Simulation summary

AgBaAs [P63/mmc], (10-12) surface / r²SCAN / ionization potential: 3.18 eV
AlGeTaN4 [P21/m], (0 0 1) surface / r2SCAN+rVV10 / ionization potential: 6.93 eV
titanium nitride fluoride (TiNF) [Pmmn], (0 0 1) surface / r2SCAN+D4 / ionization potential: 6.57 eV
RhCe2Na2As3 [P63/mmc], (0001) surface / r2SCAN+rVV10 / ionization potential: 2.19 eV
Hf2N2IBr [P21/m], (0 0 1) surface / r2SCAN+D4 / ionization potential: 5.80 eV
W2ZrPbS6 [P63/m], (0001) surface / r²SCAN / ionization potential: 3.30 eV
ThCeN3H [P3m1], (11-20) surface / r2SCAN+rVV10 / ionization potential: 3.26 eV
Li2Al3TaO8 [R-3m], (10-14) surface / r²SCAN / ionization potential: 6.94 eV
NdVO4 [I41/amd], (100) surface / r²SCAN (remark: 4f levels left out) / ionization potential: 7.39 eV
RaSeS [P-1], (1 1 -2) surface / r2SCAN+rVV10 / ionization potential: 4.87 eV
CdBa2B6O12 [R-3], (01-15) surface / r2SCAN+rVV10 / ionization potential: 5.84 eV
RhSbF8 [C2/m], (0 0 1) surface / r2SCAN+rVV10 / ionization potential: 7.99 eV
CaKP [P4/nmm], (0 0 1) surface / r2SCAN+rVV10 / ionization potential: 2.54 eV
Mg(OH)2 [R-3m], (0001) surface / r2SCAN+rVV10 / ionization potential: 4.69 eV
GaGeSe [P-3m1], (0001) surface / r2SCAN+rVV10 / ionization potential: 5.05 eV
BaTl2F4 [I4/mmm], (0 0 1) surface / r2SCAN+rVV10 / ionization potential: 5.70 eV
double perovskite barium magnesium tungstate [Fm-3m], (1 1 0) surface / r²SCAN / ionization potential: 5.74 eV
SnLi2Cl6 [P-31m], (0001) surface / r2SCAN+rVV10 / ionization potential: 8.44 eV
rock salt baria [Fm-3m], (1 0 0) surface / r2SCAN+rVV10 / ionization potential: 3.23 eV [experimental value: BaO (Fm-3m): ionisation energy = 5 eV (photoemission threshold)]
beryllium monoxide (BeO) [Pbam], (1 0 0) surface / r2SCAN+rVV10 / ionization potential: 7.41 eV
AlF3 [Pm-3m], (211) surface / r2SCAN+rVV10 / ionization potential: 10.36 eV
LiBaAs [P-6m2], (11-22) surface / r2SCAN+rVV10 / ionization potential: 3.52 eV
YbRb2I2Cl2 [I4/mmm], (0 0 1) surface / r2SCAN+rVV10 / ionization potential: 2.71 eV
barium monouranate (BaUO4) [R-3m], (01-12) surface / r2SCAN+rVV10 / ionization potential: 5.85 eV
CoRhO3 [R-3], (01-12) surface, no spin / r²SCAN / ionization potential: 5.30 eV
Th3Ce2N6H2 [R-3m], (0001) surface / r2SCAN+rVV10 / ionization potential: 4.71 eV
MoSi2N4 [P63/mmc], (0001) surface / r2SCAN+rVV10 / ionization potential: 5.40 eV
Ba2AgO2I [R-3m], (10-14) surface / r2SCAN+rVV10 / ionization potential: 4.48 eV
GeS3Cl [R32], (0001) surface / r2SCAN+D4 / ionization potential: 6.29 eV
3R-silver cobaltite, (01-12) surface, treated as non-magnetic / r2SCAN+rVV10 / ionization potential: 4.81 eV
ThNBr [P4/nmm], (001) surface / r2SCAN+rVV10 / ionization potential: 6.19 eV
AgLiO2 [I4122], (1 1 0) surface / r2SCAN+rVV10 / ionization potential: 5.85 eV